Simulation summary

| Formula | System | Theory | Remark | Result |
|---|---|---|---|---|
| gas-phase reaction Al(CH3)2F → Al(CH3)F + CH3 | - | RPBE//PBE0-D3(BJ) | not checked against measurements | reaction enthalpy at 298 K 308.2 kJ/mol |
| gas-phase reaction MoCp(CO)2(NO) → MoCp(CO)2 + NO | - | CCSD(T)//PBE0-D3(BJ) | not checked against measurements; a ground state's spin is unsure | reaction enthalpy at 298 K 350.6 kJ/mol |
| the gas-phase reaction H2O + cyclo[CH2SiH2CH2SiH2] → CH3SiH2CH2SiH2OH | second reactant: a molecular model of a carbosilane ring of two Si; surface modeled: a low-k organosilicate | PBE0-D3(BJ)//ωB97X-D3(BJ) | not checked against measurements | enthalpy of reaction at 298 K -165.6 kJ/mol |
| the gas-phase protolysis MoOF4 + HCOOH → MoO(HCOO)F3 + HF | - | r2SCAN-D4//ωB97X-D3(BJ) | the same calculation in ωB97M-V missed its lab check on transition metals' reaction enthalpies | enthalpy of reaction at 298 K 22.7 kJ/mol |
| gas-phase reaction RhCp(C2H4)2 + H2 → RhH(C2H4)2 + CpH | - | r2SCAN-D4//PBE0-D3(BJ) | not checked against measurements | reaction enthalpy at 298 K 166.7 kJ/mol |
| gas-phase silylation reaction RuCl2(CO)3 + SiH4 → Ru(SiH3)Cl(CO)3 + HCl | - | PBE0-D3(BJ)//ωB97X-D3(BJ) | not checked against measurements | enthalpy of reaction at 298 K -37.4 kJ/mol |
| gas-phase reaction Al(N(CH3)2)Cl2 → Al(N(CH3)2)Cl + Cl | - | ωB97M(2)//PBE0-D3(BJ) | not checked against measurements | reaction enthalpy at 298 K 493.9 kJ/mol |
| gas-phase reaction Ta(NtBu)(OtBu)3 → Ta(NtBu)(OH)(OtBu)2 + Me2C=CH2 | - | ωB97M(2)//PBE0-D3(BJ) | not checked against measurements | reaction enthalpy at 298 K 82.6 kJ/mol |
| the gas-phase ligand exchange Rh(hfac)(CO)2 + Al(CH3)3 → Rh(CH3)(CO)2 + Al(hfac)(CH3)2 | hfac: hexafluoroacetylacetonate | r2SCAN-D4//ωB97X-D3(BJ) | not checked against measurements | enthalpy of reaction at 298 K -34.8 kJ/mol |
| the gas-phase reaction Zn(C2H5)(acac) → Zn(acac) + C2H5 | acac: acetylacetonate | r2SCAN+rVV10//PBE0-D3(BJ) | not checked against measurements | reaction enthalpy at 298 K 262.5 kJ/mol |
| the gas-phase reaction CoCp(CO)2 → Co(CO)2 + Cp | - | PBE0-D3(BJ) | not checked against measurements | reaction enthalpy at 298 K 330.3 kJ/mol; ΔS at 298 K and 1 bar 190 J/(mol K) |
| gas-phase reaction Ta(OMe)5 + H2O → Ta(OH)(OMe)4 + MeOH | - | CCSD(T)//PBE0-D3(BJ) | not checked against measurements | reaction enthalpy at 298 K 8.9 kJ/mol |
| the gas-phase reaction Ir(MeCp)(cod) → Ir(MeCp) + cod | cod: 1,5-cyclooctadiene | r2SCAN+rVV10//PBE0-D3(BJ) | not checked against measurements | reaction enthalpy at 298 K 499.4 kJ/mol |
| gas-phase reaction P(OMe)3 + H2O → P(OH)(OMe)2 + MeOH | - | CCSD(T)//PBE0-D3(BJ) | not checked against measurements | reaction enthalpy at 298 K 9.3 kJ/mol |
| gas-phase reaction Li(OEt) → LiH + MeCHO | - | ωB97M-V//PBE0-D3(BJ) | not checked against measurements | reaction enthalpy at 298 K 200.8 kJ/mol; free energy change ΔG for the reaction at 298 K, 1 bar 159 kJ/mol; free energy change ΔG for the reaction at 500 K, 1 bar 130 kJ/mol; free energy change ΔG for the reaction at 700 K, 1 bar 101 kJ/mol |
| the gas-phase reaction La(NEtMe)3 → La(NHMe)(NEtMe)2 + C2H4 | - | CCSD(T)//PBE0-D3(BJ) | not checked against measurements | reaction enthalpy at 298 K 79.5 kJ/mol |
| gas-phase reaction RuBr3 + NH3 → RuBr2(NH2) + HBr | - | ωB97M-V//PBE0-D3(BJ) | not checked against measurements; a ground state's spin is unsure | reaction enthalpy at 298 K 46.6 kJ/mol; free energy change ΔG for the reaction at 298 K, 1 bar 51 kJ/mol; free energy change ΔG for the reaction at 500 K, 1 bar 52 kJ/mol; free energy change ΔG for the reaction at 700 K, 1 bar 52 kJ/mol |
| gas-phase protolysis Cu(acac)2 + HCOOH → Cu(HCOO)(acac) + Hacac | Hacac: acetylacetone (enol), acac: acetylacetonate | PW6B95-D3(BJ)//ωB97X-D3(BJ) | the same calculation in ωB97M-V missed its lab check on transition metals' reaction enthalpies | enthalpy of reaction at 298 K 18.7 kJ/mol |
| gas-phase reaction Ru(C2H5)Cp(CO)2 + SiF(OSiH3)3 → RuCpF(CO)2 + Si(OSiH3)3(CH2CH3) | second reactant: a molecular model of a fluoride; surface modeled: silica | PBE0-D3(BJ)//ωB97X-D3(BJ) | not checked against measurements | enthalpy of reaction at 298 K 134.7 kJ/mol |
| gas-phase reaction HfCpCl3 → HfCpCl2 + Cl | - | rev-vdW-DF2//PBE0-D3(BJ) | not checked against measurements | reaction enthalpy at 298 K 485.4 kJ/mol |
| the gas-phase reaction Zr(OtBu)4 + HF → ZrF(OtBu)3 + tBuOH | - | r2SCAN-D4//PBE0-D3(BJ) | not checked against measurements | reaction enthalpy at 298 K -48.3 kJ/mol |
| the gas-phase reaction Si3H8 → SiH3SiSiH3 + H2 | - | PBE0-D3(BJ) | not checked against measurements | reaction enthalpy at 298 K 236.8 kJ/mol; ΔS at 298 K and 1 bar 127 J/(mol K) |
| gas-phase reaction HfCp2Me2 + H2O → HfCpMe2(OH) + CpH | - | PBE0-D3(BJ) | not checked against measurements | reaction enthalpy at 298 K 23.9 kJ/mol; reaction entropy change at 298 K, 1 bar 57 J/(mol K) |
| gas-phase reaction SiCl3OCH3 → SiCl3O + CH3 | - | optB88-vdW//PBE0-D3(BJ) | not checked against measurements | reaction enthalpy at 298 K 392.8 kJ/mol |